Computed values

| compound | system | method | remark | bond length averaged over the stretching bonds [angstrom] |
|---|---|---|---|---|
| α-cristobalite SiO2(101) with 4.9 single silanols per nm² | band of the symmetric C-H stretch of CH3 bonded to C (one mode per cell) at the reacting site after the step O-MoCl4* + AlEt3 → O-MoEtCl3* + AlEt2Cl (earlier: MoCl5 binds at O-H and loses Cl as HCl), 1.6 nm² cell | PBEsol | another conformer than in r2SCAN+rVV10; the product may have lower forms | 1.104 |